Relaxed structures from a DFT study of the reaction Cl* + H* → HCl(g) (recombinative desorption) at facing atoms of two dimer rows (Ge-Cl and Ge-H) on otherwise H-covered Ge(001)-2×1

They can include metastable forms and reference structures, such as a clean host or a free molecule. Learned potentials proposed many of the starting structures, and made any amorphous part.

A slab (ClGe112H47), relaxed in r2SCAN+rVV10 with the first 64 atoms held:
160
Lattice="16.001 0 0 0 16.001 0 0 0 25" pbc="T T F"
H 2 0.829 6
H 6 0.829 6
H 10.001 0.829 6
H 14.001 0.829 6
H 2 3.171 6
H 6 3.171 6
H 10.001 3.171 6
H 14.001 3.171 6
H 2 4.829 6
H 6 4.829 6
H 10.001 4.829 6
H 14.001 4.829 6
H 2 7.171 6
H 6 7.171 6
H 10.001 7.171 6
H 14.001 7.171 6
H 2 8.83 6
H 6 8.83 6
H 10.001 8.83 6
H 14.001 8.83 6
H 2 11.172 6
H 6 11.172 6
H 10.001 11.172 6
H 14.001 11.172 6
H 2 12.83 6
H 6 12.83 6
H 10.001 12.83 6
H 14.001 12.83 6
H 2 15.172 6
H 6 15.172 6
H 10.001 15.172 6
H 14.001 15.172 6
Ge 2 2 7
Ge 6 2 7
Ge 10.001 2 7
Ge 14.001 2 7
Ge 2 6 7
Ge 6 6 7
Ge 10.001 6 7
Ge 14.001 6 7
Ge 2 10.001 7
Ge 6 10.001 7
Ge 10.001 10.001 7
Ge 14.001 10.001 7
Ge 2 14.001 7
Ge 6 14.001 7
Ge 10.001 14.001 7
Ge 14.001 14.001 7
Ge 0 2 8.414
Ge 4 2 8.414
Ge 8.001 2 8.414
Ge 12.001 2 8.414
Ge 0 6 8.414
Ge 4 6 8.414
Ge 8.001 6 8.414
Ge 12.001 6 8.414
Ge 0 10.001 8.414
Ge 4 10.001 8.414
Ge 8.001 10.001 8.414
Ge 12.001 10.001 8.414
Ge 0 14.001 8.414
Ge 4 14.001 8.414
Ge 8.001 14.001 8.414
Ge 12.001 14.001 8.414
Ge 4.032 0 9.823
Ge 7.969 0 9.823
Ge 12.032 0 9.823
Ge 15.97 0 9.823
Ge 4.029 3.999 9.82
Ge 7.969 4 9.822
Ge 12.033 4 9.822
Ge 15.97 4 9.822
Ge 4.03 8 9.822
Ge 7.969 8 9.822
Ge 12.033 8.001 9.823
Ge 15.97 8.001 9.823
Ge 4.03 12.001 9.82
Ge 7.969 12 9.823
Ge 12.033 12.001 9.822
Ge 15.97 12.001 9.822
Ge 2 0 11.149
Ge 10.001 0 11.149
Ge 2 4.001 11.149
Ge 10.001 4 11.148
Ge 2 8.001 11.149
Ge 10.001 8.001 11.148
Ge 2 12.001 11.149
Ge 10.001 12.001 11.148
Ge 6.001 0 11.321
Ge 14.001 0 11.321
Ge 5.998 3.997 11.316
Ge 14.002 3.999 11.319
Ge 6 8.001 11.319
Ge 14.002 8.001 11.322
Ge 5.997 12.004 11.316
Ge 14.002 12.002 11.319
Ge 2 2 12.511
Ge 10 2.001 12.513
Ge 2.001 6.001 12.512
Ge 10.004 6.002 12.512
Ge 2 10.001 12.511
Ge 10.004 9.999 12.513
Ge 2 14.001 12.512
Ge 10.001 14 12.512
Ge 6 2.001 12.783
Ge 14.001 2 12.782
Ge 5.99 5.996 12.775
Ge 14.005 5.998 12.781
Ge 5.99 10.004 12.775
Ge 14.005 10.004 12.781
Ge 6 14.001 12.783
Ge 14.001 14.001 12.782
Ge 0.118 2.001 14.071
Ge 3.882 2 14.071
Ge 8.118 2.001 14.072
Ge 11.883 2.001 14.071
Ge 0.12 6.001 14.071
Ge 3.88 6.001 14.074
Ge 8.106 5.973 14.06
Ge 11.89 5.995 14.072
Ge 0.12 10.001 14.071
Ge 3.88 10.001 14.073
Ge 8.105 10.029 14.061
Ge 11.889 10.006 14.073
Ge 0.119 14.001 14.072
Ge 3.882 14 14.071
Ge 8.119 14.001 14.071
Ge 11.883 14.001 14.071
Ge 0.753 0.001 15.332
Ge 3.248 0.001 15.332
Ge 8.752 0 15.332
Ge 11.247 0.001 15.332
Ge 0.752 4 15.333
Ge 3.248 4 15.333
Ge 8.755 3.995 15.342
Ge 11.249 3.999 15.336
Ge 0.756 8.001 15.332
Ge 3.252 8.001 15.336
Ge 8.77 8 15.267
Ge 11.274 8 15.332
Ge 0.753 12.001 15.333
Ge 3.249 12.001 15.333
Ge 8.754 12.008 15.341
Ge 11.249 12.003 15.337
H 0.216 0 16.774
H 3.785 0.001 16.773
H 8.215 -0.001 16.774
H 11.783 0.001 16.774
H 0.214 4 16.773
H 3.785 4 16.774
H 8.212 4.003 16.779
H 11.787 4 16.777
H 0.215 8 16.772
H 3.788 8.003 16.777
H 11.754 8.001 16.791
H 0.215 12 16.774
H 3.786 12.001 16.774
H 8.21 12.001 16.778
H 11.786 12.003 16.778
Cl 7.993 8 17.318

A slab (Ge112H48), relaxed in r2SCAN+rVV10 with the first 64 atoms held:
160
Lattice="16.001 0 0 0 16.001 0 0 0 25" pbc="T T F"
H 2 0.829 6
H 6 0.829 6
H 10.001 0.829 6
H 14.001 0.829 6
H 2 3.171 6
H 6 3.171 6
H 10.001 3.171 6
H 14.001 3.171 6
H 2 4.829 6
H 6 4.829 6
H 10.001 4.829 6
H 14.001 4.829 6
H 2 7.171 6
H 6 7.171 6
H 10.001 7.171 6
H 14.001 7.171 6
H 2 8.83 6
H 6 8.83 6
H 10.001 8.83 6
H 14.001 8.83 6
H 2 11.172 6
H 6 11.172 6
H 10.001 11.172 6
H 14.001 11.172 6
H 2 12.83 6
H 6 12.83 6
H 10.001 12.83 6
H 14.001 12.83 6
H 2 15.172 6
H 6 15.172 6
H 10.001 15.172 6
H 14.001 15.172 6
Ge 2 2 7
Ge 6 2 7
Ge 10.001 2 7
Ge 14.001 2 7
Ge 2 6 7
Ge 6 6 7
Ge 10.001 6 7
Ge 14.001 6 7
Ge 2 10.001 7
Ge 6 10.001 7
Ge 10.001 10.001 7
Ge 14.001 10.001 7
Ge 2 14.001 7
Ge 6 14.001 7
Ge 10.001 14.001 7
Ge 14.001 14.001 7
Ge 0 2 8.414
Ge 4 2 8.414
Ge 8.001 2 8.414
Ge 12.001 2 8.414
Ge 0 6 8.414
Ge 4 6 8.414
Ge 8.001 6 8.414
Ge 12.001 6 8.414
Ge 0 10.001 8.414
Ge 4 10.001 8.414
Ge 8.001 10.001 8.414
Ge 12.001 10.001 8.414
Ge 0 14.001 8.414
Ge 4 14.001 8.414
Ge 8.001 14.001 8.414
Ge 12.001 14.001 8.414
Ge 4.032 0 9.822
Ge 7.969 0 9.822
Ge 12.033 0 9.822
Ge 15.97 0 9.823
Ge 4.031 4 9.822
Ge 7.969 4 9.822
Ge 12.033 4 9.822
Ge 15.97 4.001 9.822
Ge 4.032 8 9.823
Ge 7.969 8.001 9.822
Ge 12.033 8 9.822
Ge 15.971 8.001 9.822
Ge 4.032 12.001 9.822
Ge 7.969 12.001 9.822
Ge 12.033 12.001 9.822
Ge 15.97 12.001 9.822
Ge 2.001 0 11.15
Ge 10.001 0 11.148
Ge 2 4.001 11.15
Ge 10.001 4 11.147
Ge 2 8.001 11.15
Ge 10.001 8.001 11.148
Ge 2.001 12 11.15
Ge 10.001 12.001 11.148
Ge 6 0 11.32
Ge 14.002 0 11.32
Ge 6 4 11.32
Ge 14.002 4 11.32
Ge 6 8.001 11.32
Ge 14.002 8.001 11.32
Ge 6.001 12.001 11.32
Ge 14.002 12.001 11.32
Ge 2.001 2.001 12.513
Ge 10.001 2 12.51
Ge 2.001 6.001 12.513
Ge 10.001 6 12.51
Ge 2.001 10 12.513
Ge 10.002 10.001 12.51
Ge 2.001 14 12.513
Ge 10.002 14.001 12.511
Ge 6.001 2 12.782
Ge 14.002 2 12.782
Ge 6 6 12.782
Ge 14.002 6.001 12.782
Ge 6 10.001 12.782
Ge 14.002 10.001 12.782
Ge 6.001 14.001 12.782
Ge 14.002 14.001 12.782
Ge 0.119 2.001 14.072
Ge 3.883 2 14.072
Ge 8.12 2 14.07
Ge 11.884 2 14.07
Ge 0.119 6.001 14.073
Ge 3.883 6.001 14.073
Ge 8.119 6 14.069
Ge 11.884 6.001 14.07
Ge 0.119 10.001 14.073
Ge 3.883 10 14.073
Ge 8.119 10.001 14.069
Ge 11.884 10 14.07
Ge 0.119 14.001 14.072
Ge 3.883 14.001 14.072
Ge 8.12 14.001 14.07
Ge 11.884 14.001 14.07
Ge 0.753 0 15.333
Ge 3.248 0 15.333
Ge 8.754 0 15.331
Ge 11.249 0 15.331
Ge 0.753 4 15.334
Ge 3.248 4 15.333
Ge 8.754 4 15.33
Ge 11.249 4 15.33
Ge 0.753 8.001 15.334
Ge 3.248 8.001 15.335
Ge 8.754 8.001 15.329
Ge 11.249 8.001 15.331
Ge 0.753 12.001 15.334
Ge 3.248 12.001 15.333
Ge 8.754 12.001 15.331
Ge 11.25 12 15.331
H 0.217 -0.001 16.775
H 3.785 0.001 16.775
H 8.218 0 16.773
H 11.785 0 16.774
H 0.218 4 16.776
H 3.784 4.001 16.775
H 8.219 4 16.773
H 11.785 4.001 16.773
H 0.217 8 16.776
H 3.784 8.001 16.777
H 8.217 8.001 16.77
H 11.783 8.001 16.773
H 0.217 12 16.776
H 3.784 12.001 16.775
H 8.219 12.001 16.773
H 11.785 12.001 16.773
